aqueous [Co(C3H4N2)(OH)(H2O)4]²⁺, octahedral, singlet, ligand bound by 1 ring N, protonated at ring N; ligand, in any protonation state: pyrazole | ωB97M-V/SMD//B3LYP-D4 with no outer waters | highest occupied molecular orbital (HOMO) energy: -10.060 eV | lowest unoccupied molecular orbital (LUMO) energy (state may be diffuse): -0.581 eV | Gibbs energy of solvation in a continuum solvent: -875.1 kJ mol⁻¹ | dipole moment relative to the centre of mass: 7.04 D
amorphous InGaZnO4 with 6.9 OH per nm², reaction O-H* + AlMe3 → O-AlMe2* + CH4 (first ligand exchange), 1.16 nm² cell | HSE06-D3(BJ)//r²SCAN+rVV10 (remark: r2SCAN+rVV10 missed its lab check on barriers; one patch of a glass that a learned potential made) | activation barrier relative to the adsorbed state: 0.54 eV | transition-state energy relative to the separated reactants: -1.33 eV | reverse barrier height with respect to the products in their adsorbed state: 1.99 eV
removal of the CH2C(CH)CH2 ligand from adsorbed Ru(CH2C(CH)CH2) on Ru(10-15) to form Ru* + CH2C(CH)CH2* | r²SCAN+rVV10//rev-vdW-DF2 (remark: the same calculation in rev-vdW-DF2 missed its lab check; the barrier may be too low, as DFT didn't follow the whole path) | transition-state energy relative to the adsorbed reactant: 0.60 eV
amorphous mixed oxide of indium, gallium and zinc in the atomic proportions 2:1:1, Zn atom (bonded to 4 O at 1.89 to 2.07 Å) (the lower in coupling of 2 such), defect-free, quenched sample 7 | HSE06 on r²SCAN geometries (remark: such values missed their lab check; a learned potential made the glass) | C_Q(⁶⁷Zn): 23.7 MHz
Sn segregated at the Σ5 (310)[001] symmetric tilt grain boundary in fcc Rh, substituting for Rh 1.8 Å from the boundary plane, one solute atom per 0.91 nm² | r2SCAN meta-GGA (remark: this method missed its lab check) | segregation energy relative to a substitutional site in bulk Rh (negative = favorable segregation): -0.24 eV
amorphous mixed oxide of indium, gallium and zinc in the atomic proportions 3:1:2, O atom (bonded to 1 Ga and 3 Zn; to 1 Ga and 2 Zn without the defect; 3.96 Å from the defect) at an O vacancy (charge +2; the missing O was bonded to 1 In and 3 Zn; nearest metals Zn at 2.2 Å, In at 2.3 Å, Zn at 2.5 Å, Zn at 2.5 Å and Zn at 3.4 Å) | HSE06 on r²SCAN geometries (remark: such values missed their lab check; a learned potential made the glass) | ¹⁷O C_Q: 5.50 MHz
hydroxylated monoclinic HfO2(-111), with 2.3 terminal OH and 2.3 bridging OH per nm², surface Hf atom (bonded to 6 O, and to S of the adsorbate; 1.6 Å below the adsorbate-free surface's top heavy atom) beside intact adsorbed thiophene, coverage 0.76 per nm² | PBEsol ΔSCF on r²SCAN+rVV10 geometries (remark: its lab check passed, but had no case like this; less sure for a transition metal in a compound) | Hf 4f7/2 BE shift from the substrate signal: 0.19 eV
vapor-phase ZnCl(NiPr2) splitting into neutral ZnCl and NiPr2 fragments | r²SCAN-D4//ωB97X-D3(BJ) (remark: not checked against measurements) | bond cleavage energy at 0 K: 2.84 eV
gaseous IrMeCl2, name: dichloro(methyl)iridium | B2GP-PLYP-D3(BJ)//ωB97X-D3(BJ) (remark: not checked against measurements) | vertical ionization energy: 9.32 eV | vertical electron affinity (VEA): 2.60 eV | electron affinity E(optimized neutral) − E(optimized anion): 2.78 eV | vertical detachment energy of the anion: 2.97 eV
monoclinic HfO2, space group P21/c, with In on 6.25% and Nb on 6.25% of cation sites, stress-free, one quasi-random Hf28In2Nb2O64 cell | HSE06 hybrid DFT | average clamped static dielectric constant: 18.1 | lowest principal static κ at fixed strain: 14.9 | intermediate principal value of the clamped static dielectric tensor: 18.9 | highest principal static k value at fixed strain: 20.5
4H-SiC [P63mc], Sr on Si's site, 4H polytype, quasi-cubic (k) Si site, charge -2, no free-carrier scattering, 1e20 defects/cm³, averaged over directions | r²SCAN + T-matrix and Boltzmann transport (remark: this method missed its lab check on dopants that give free carriers; the defect's scattering is probably a little low; may not be converged in the phonon mesh) | κ_lat(200 K): 207 W/m-K | κ_lat(400 K): 113 W/m-K | κ_lat(600 K): 82.1 W/m-K
NH2/NH-terminated β-Si3N4(0001) (6.0 NH2/nm², 6.0 NH/nm²), etch step (*N)2(*NH)SiBr + HF(g) → (*N)2SiBrF···*NH2 (HF adding across the Si-N back bond (to *NH)), 1.50 nm² cell | r²SCAN+rVV10 (remark: this method missed its lab check on barriers; a higher saddle may lie on the way) | activation barrier relative to the adsorbed reactants: 1.46 eV | transition-state energy relative to the separated reactants: 0.73 eV
hydroxyl-terminated bixbyite Y2O3(111) with 3.1 bridging OH groups per square nanometer, C atom (in C2H5S; bonded to 2 H, C and S) of the adsorbed product of the step OH* + EtSH → SEt* + H2O, coverage 0.52 per nm² | HSE06 ΔSCF on r²SCAN+rVV10 geometries (remark: not checked against measurements; the product may have lower forms) | core-level C 1s binding-energy shift (relative to C bonded to 2 H, C and S in gaseous EtSH): -1.85 eV
Si at the coincidence interface of Ru(0001) with Ti-terminated TiN(111), most stable site, one solute atom per 1.01 nm², matched at 16:13 surface cells, rotated by 13.9°, TiN strained by 0.3% and 0.3% | r2SCAN meta-GGA (remark: an idealized interface, with no sites tried inside the TiN) | d_min(Si-Ru) at the Si solute: 2.43 Å | d_min(Si-Ti) at the Si solute: 2.55 Å | Bader partial charge of the Si impurity atom: 0.12 e | Hirshfeld-partitioned magnetic moment of solute Si: 0.00 Bohr magnetons | V_Voronoi of the Si solute: 13.6 Å³
isolated neutral Zn–Ru atom pair, lowest electronic state found | scalar-relativistic r²SCAN | HOMO eigenvalue at an interatomic distance of 2.2 Å: -4.26 eV | HOMO eigenvalue at an interatomic distance of 2.4 Å: -4.36 eV
monoclinic zirconium(IV) oxide, B atom occupying an O lattice site (B_{O}), on the 4e site with 3 Zr + 1 O neighbours at a mean 2.21 Å | G0W0@r²SCAN + r²SCAN relaxation energies (remark: an unsure finite-size correction; the host's gap may be too narrow; not converged with the cell's size; not checked against measurements) | transition level (5+/3+) above Ev: 3.31 eV
reaction 4 MoOCl3(g) + 4 CO(g) → Mo(s) + 3 MoCl4(g) + 4 CO2(g) | r²SCAN+rVV10//rev-vdW-DF2 (remark: this method missed its lab check, putting depositions too far uphill) | ΔE_rxn (electronic): -3.59 eV | ΔG_rxn (200 °C, each gas at 1 bar): -1.85 eV | ΔG_rxn (300 °C, each gas at 1 bar): -1.54 eV | ΔG_rxn (400 °C, each gas at 1 bar): -1.23 eV
CH3CC_ad → CH3C_ad + Cad step on the Al-terminated γ-TiAl(110) slab | harmonic transition-state theory on RPBE//rev-vdW-DF2 | base-10 logarithm of the forward reaction rate constant in s⁻¹ at 200 °C: -0.3 | base-10 logarithm of the forward reaction rate constant in s⁻¹ at 300 °C: 2.1 | base-10 logarithm of the forward reaction rate constant in s⁻¹ at 400 °C: 3.7 | base-10 logarithm of the per-site reverse rate constant in s⁻¹ at 300 °C and unit coverages: 2.8
wurtzite AlN in which Zn replaces 8.33% of the cations and O replaces 8.33% of the anions, stress-free, one quasi-random Al44Zn4N44O4 cell, single domain | DFT-LDA (remark: not checked against measurements) | elastic modulus C11: 373 GPa | elastic modulus C12: 139 GPa | elastic modulus C13: 112 GPa | elastic modulus C33: 360 GPa | elastic modulus C44: 106 GPa
bulk GaAs (F-43m) in which Bi substitutes for 6.25% of the As (N_Bi = 1.4×10²¹ cm⁻³), periodic array of neutral dopants, at the undoped r2SCAN lattice | r2SCAN meta-GGA | average linear lattice strain if the cell were allowed to relax: 0.741 % | doping-induced linear strain coefficient β (ε = βN): 5.40 Å³
RhAl (CsCl prototype), Σ5 (310)[001] symmetric tilt GB, Mn on Rh site, one solute atom per 0.84 nm² | DFT (PBEsol) (remark: not checked against measurements) | ΔW_sep per solute atom (Rice-Wang), solute at the most stable site of either fracture surface, negative for embrittlement: -1.10 eV
zincblende GeSi, In atom occupying a Si lattice site (In_{Si}) | HSE06 hybrid DFT | d_min(In–Ge), q = 0: 2.52 Å | In off-site displacement, q = 0: 0.03 Å
α-aluminum(III) oxide, Si–vacancy complex (Si_{Al}–v_{Al}), charge -1, spin 1/2, about C1 symmetry, nucleus: O with 3 Al at 1.87 to 1.99 Å, with the most spin | HSE06 hybrid DFT | spin-up minus spin-down p occupation in the atom's PAW sphere: 0.656 electrons
Si(100)-p(2×2) (clean, buckled dimers), Cl atom (bonded to Al, and to Si of the surface; one of 2 alike) of intact adsorbed AlCl3, coverage 0.85 per nm² | r²SCAN on r²SCAN+rVV10 geometries | ground-state Bader charge of Cl: -0.78 e | Bader charge of Cl with the core hole (hole charge included): -0.08 e | gain in QTAIM electron population of the adsorbate due to the core hole (exaggerates the charge transfer): 0.30 | CLS_max − CLS_min for Cl 2p3/2 over like atoms (initial state): 0.10 eV
amorphous SiO2 with a free OH density of 1.4 nm⁻², etch step (*O)2SiF2 + Cl2(g) → (*O)SiClF2 + *OCl (Cl2 breaking the Si-O back bond; once the site has reacted with 1 HF), at the Si that starts bonded to F at 1.58, F at 1.58, O at 1.59 and O at 1.60 Å, whose 1.59 Å bond breaks, 1.45 nm² cell | r²SCAN+rVV10 (remark: not checked against measurements; one patch of a glass that a learned potential made; one site of one small amorphous model; the surface is metastable, as it has a lower form) | adsorption energy ΔE_ads of the unreacted species (more negative = more strongly bound): -0.38 eV | E(product) − E(separated reactants): 1.28 eV | ΔEr for the best of the sites examined (separated reactants to product): 1.19 eV
gas-phase dissociation W(CO)4(CNMe) → W(CO)3(CNMe) + CO, CNMe: methyl isocyanide | ωB97M-V//ωB97X-D3(BJ) (remark: not checked against measurements) | bond cleavage energy at 0 K: 1.83 eV
aqueous [HfCl3(OH)2(H2O)]⁻, octahedral, singlet | B3LYP-D4/C-PCM with no outer waters | bond length r(O-H) at the H bearing the most positive charge: 0.972 Å | zero-point vibrational energy: 133.2 kJ mol⁻¹ | CN of Hf: 6
supported cluster of 6 copper atoms on bare β-Mo2N(001), unreacted with the surface | DFT (PBEsol) (remark: the same calculation in r2SCAN+rVV10 missed its lab check; the heaped form may be barely stable, or a saddle; the flat form isn't level) | energy of the heaped or upright form less the flat-lying form: 1.64 eV
gaseous [CaCl2]2 | PBE0-D3(BJ) | permanent electric dipole moment: 11.10 D | HOMO energy level: -7.57 eV | theoretical ΔE_HOMO-LUMO: 5.31 eV | zero-point energy (ZPE): 13.8 kJ mol⁻¹ | standard molar entropy at 298 K: 416 J/(mol K) | harmonic IR peak position of the most intense band: 303 cm-1
AlN(0001) with NH2 on three of every four top Al atoms and NH3 on the fourth, with adsorbed SiCl4, coverage 1.00 per nm², intact | ωB97M-V//r²SCAN+rVV10 (remark: not checked against measurements; the slab has an unscreened polarization field; at best metastable, as a reacted form is lower in r2SCAN+rVV10) | energy of adsorption, negative when adsorption is favorable: -0.44 eV
the aqueous conversion of [Ru(C3H6NO2)(H2O)4]²⁺ (octahedral, doublet, ligand bound by 1 amine N and 1 carboxyl O) to [Ru(C3H7NO2)(OH)(H2O)4]²⁺ (octahedral, doublet, ligand bound by 1 carboxyl O, protonated at amine N), balanced by liquid water; ligand, in any protonation state: L-alaninate | r²SCAN-D4/SMD//B3LYP-D4 with no outer waters (remark: not checked against measurements) | standard-state Gibbs free energy change (25 °C): 14.2 kJ mol⁻¹
amorphous Si2N2O slab bearing NH2 (1.7 nm⁻²), OH (3.4 nm⁻²) and NH (3.4 nm⁻²), reaction O-H* + MoF6 → O-MoF5* + HF, 1.18 nm² cell, gas at 10 Pa | transition-state theory on rev-vdW-DF2//r²SCAN+rVV10 (remark: this method missed its lab check on sticking probabilities; includes a surface proton's move; its edge-sharing tetrahedra may be unusually reactive; one patch of a glass that a learned potential made; the slab has a lower form) | Arrhenius Ea of the reaction from the adsorbed state at 250 °C: 0.66 eV | log k (base 10, k in s⁻¹) for the surface reaction from the adsorbed state at 250 °C: 6.7